Q: What does r²SCAN give for strontium copper tungstate (Sr2CuWO6) in C2/m, monoclinic?
A: The lattice constant a is 10.05 Å, the lattice constant b is 5.445 Å, the lattice constant c is 5.484 Å, the density is 6.840 g/cm³, the mean distance to the nearest neighbour is 2.040 Å and the β of the conventional cell is 123.0 °.

Q: What does GGA-PBEsol give for Co5PtCu in I4mm, tetragonal?
A: The volume is 11.3 Å³/atom.